With scalar-relativistic Hartree-Fock, we obtain for an isolated pair of neutral S and Pd atoms (lowest electronic state found, head-on collision, by centre-of-mass energy) (remark: not checked against measurements) a r_min(E = 1 eV) of 1.804 Å, a r_min(E = 3 eV) of 1.683 Å, a r_min(E = 10 eV) of 1.485 Å, a r_min(E = 30 eV) of 1.261 Å, a r_min(E = 100 eV) of 1.007 Å and a r_min(E = 300 eV) of 0.792 Å. Calculations on the isolated neutral Sc–Xe diatomic system (lowest electronic state found, head-on collision, by centre-of-mass energy) with scalar-relativistic r2SCAN (remark: not checked against measurements) yield a r_min(E = 1000 eV) of 0.613 Å and a r_min(E = 3000 eV) of 0.4247 Å. Calculations on the isolated neutral Mg–Mn diatomic system (lowest electronic state found, head-on collision, by centre-of-mass energy) with scalar-relativistic PBE0 (remark: not checked against measurements) yield a r_min(E = 1000 eV) of 0.4243 Å and a r_min(E = 3000 eV) of 0.277 Å. Calculations on the isolated neutral S–Tl diatomic system (lowest electronic state found, head-on collision, by centre-of-mass energy) with scalar-relativistic ωB97M-V (remark: not checked against measurements; lacks spin-orbit coupling, which matters here) yield a r_min(E = 1 eV) of 1.818 Å, a r_min(E = 3 eV) of 1.739 Å, a r_min(E = 10 eV) of 1.579 Å, a r_min(E = 30 eV) of 1.363 Å and a r_min(E = 100 eV) of 1.087 Å. Calculations on the isolated neutral Ag–Tl diatomic system (lowest electronic state found, head-on collision, by centre-of-mass energy) with scalar-relativistic LDA (remark: not checked against measurements; lacks spin-orbit coupling, which matters here) yield a r_min(E = 1 eV) of 2.017 Å, a r_min(E = 3 eV) of 1.927 Å, a r_min(E = 10 eV) of 1.754 Å, a r_min(E = 30 eV) of 1.540 Å and a r_min(E = 100 eV) of 1.268 Å. Calculations on the isolated neutral Ni–Te diatomic system (lowest electronic state found, head-on collision, by centre-of-mass energy) with scalar-relativistic ωB97M-V (remark: not checked against measurements) yield a r_min(E = 1000 eV) of 0.626 Å and a r_min(E = 3000 eV) of 0.4514 Å. Calculations on the isolated neutral N–Rb diatomic system (lowest electronic state found, head-on collision, by centre-of-mass energy) with scalar-relativistic CCSD(T) (remark: not checked against measurements) yield a r_min(E = 1 eV) of 1.876 Å, a r_min(E = 3 eV) of 1.605 Å, a r_min(E = 10 eV) of 1.302 Å, a r_min(E = 30 eV) of 1.073 Å, a r_min(E = 100 eV) of 0.840 Å and a r_min(E = 300 eV) of 0.621 Å. Calculations on an isolated pair of neutral N and Tl atoms (lowest electronic state found, head-on collision, by centre-of-mass energy) with scalar-relativistic Hartree-Fock (remark: not checked against measurements) yield a r_min(E = 300 eV) of 0.695 Å, a r_min(E = 1000 eV) of 0.4837 Å and a r_min(E = 3000 eV) of 0.323 Å.